compound & system & method & remark & result \\
\hline
amorphous SiO2 with 4.1 OH per nm² & surface O atom (bonded to Si, and to Si of the adsorbate; 0.4 Å below the adsorbate-free surface's top heavy atom) beside the adsorbed product of the step O-SiH(NMe2)2* → O-SiH(NMeCH2)* + HNMe2 (earlier: SiH(NMe2)3 binds at O-H and loses NMe2 as HNMe2), coverage 0.69 per nm² & PBEsol ΔSCF on r2SCAN+rVV10 geometries & its lab check passed, but had no case like this; one small patch, and a learned potential made the glass; the surface is metastable, as it has a lower form; the product may have lower forms & O 1s BE (vs. E$_{vac}$ of the adsorbate-free surface, one-point calibration to experiment) 538.44 eV; ΔE$_{B}$(O 1s) relative to the substrate line 0.28 eV \\
hydroxylated α-Al$_{2}$O$_{3}$ (0001) facet with bridge-bonded OH at a surface concentration of 15.3/nm² & surface O atom (bonded to H and 2 Al, and to Ir of the adsorbate; donating 2 H bonds to O; level with the adsorbate-free surface's top heavy atom; one of 2 alike) beside the adsorbed product of the step O-H* + Ir(acac)3 → O-Ir(acac)2* + Hacac, adsorption density 0.73 nm⁻² & r2SCAN ΔSCF on r2SCAN+rVV10 geometries & its lab check passed, but had no case like this; the product may have lower forms & O 1s BE (vs. E$_{vac}$ of the adsorbate-free surface, one-point calibration to experiment) 536.46 eV; ΔE$_{B}$(O 1s) relative to the substrate line 2.22 eV; initial-state term of ΔE$_{B}$(O 1s) relative to the substrate line 2.03 eV; O 1s XPS shift due to final-state effects, measured from the substrate's own peak 0.19 eV \\
HfO$_{2}$(-111) (monoclinic, clean surface) & surface O atom (bonded to H and 2 Hf; 0.1 Å above the adsorbate-free surface's top heavy atom) beside reacted hexafluoroacetylacetone (enol) (split into C5HF6O2 (on Hf) and H (on O)), adsorption density 0.76 nm⁻² & r2SCAN ΔSCF on r2SCAN+rVV10 geometries & its lab check passed, but had no case like this; other products may be lower & O 1s BE (vs. E$_{vac}$ of the adsorbate-free surface, one-point calibration to experiment) 537.10 eV; ΔE$_{B}$(O 1s) relative to the substrate line 1.62 eV; initial-state term of ΔE$_{B}$(O 1s) relative to the substrate line 0.45 eV; O 1s XPS shift due to final-state effects, measured from the substrate's own peak 1.17 eV \\
(2×2)-O/Ru(0001) (0.25 ML, hcp hollow) & surface O atom (bonded to 3 Ru, and to B of the adsorbate; 0.1 Å above the adsorbate-free surface's top heavy atom) beside intact adsorbed BF3, adsorption density 0.99 nm⁻² & r2SCAN ΔSCF on r2SCAN+rVV10 geometries & its lab check passed, but had no case like this & Fermi-referenced O 1s XPS binding energy calibrated to a single measured peak 530.74 eV \\